SevenNet-0 (machine-learned potential) gives L21 AlCo2Ta (biaxially strained by -2.25% in the (001) plane) an average volume per atom of 13 A^3/atom.

DFT-HSE06 gives V2MoN3 (R32) (on the lattice of Ta2MoN3) a calculated band gap of 0.0 eV.